Calculated properties

When W(CO)6 adsorbed on OH-terminated amorphous Al$_{2}$O$_{3}$ (7.2 OH nm⁻²) (1.11 nm² surface unit cell) is calculated with r²SCAN+rVV10 (remark: includes a surface proton's move; one patch of a glass that a learned potential made; the slab has a lower form), the shortest adsorbate–surface O–H distance (O of the adsorbate, H of the surface) is 2.07 Å and the sum of the Bader net atomic charges over the adsorbed molecule is -0.04 e.
When RuO4 adsorbed on a full inhibitor layer of (dimethylamino)dimethyl(octyl)silane (bound by SiMe2(nOct)(NMe2) + H* → SiC10H23* + C2H7N; 0.7 per nm²) on methyl-functionalized amorphous SiO$_{2}$ (model of SiOCH) with 2.8 Si-CH$_{3}$/nm² and 1.4 OH/nm² (1.45 nm² surface unit cell) is calculated with r²SCAN+rVV10 (remark: one patch of a glass that a learned potential made; the slab may have a lower form), the shortest adsorbate–surface O–H distance (O of the adsorbate, H of the surface) is 2.48 Å, the Δz of the precursor's Ru from the undisturbed layer's top heavy atom, positive above it is 0.3 Å and the sum of the Bader net atomic charges over the adsorbed molecule is -0.04 e.
We ran r²SCAN+rVV10 on bis(acetylacetonato)dioxomolybdenum adsorbed on amorphous Si3N4 with 4.3 NH2 and 4.3 NH per nm² (2.33 nm² cell) (remark: one patch of a glass that a learned potential made; the slab has a lower form) and found that its shortest adsorbate–surface O–H distance (O of the adsorbate, H of the surface) is 2.16 Å and its sum of the Bader net atomic charges over the adsorbed molecule is -0.04 e.
We ran r²SCAN+rVV10 on tricarbonyl(2,3-dimethylbutadiene)ruthenium adsorbed on OH-terminated amorphous Ta$_{2}$O$_{5}$ (4.7 OH nm⁻²) (1.27 nm² surface unit cell) (remark: one patch of a glass that a learned potential made; the slab has a lower form) and found that its shortest adsorbate–surface O–H distance (O of the adsorbate, H of the surface) is 2.15 Å and its sum of the Bader net atomic charges over the adsorbed molecule is 0.01 e.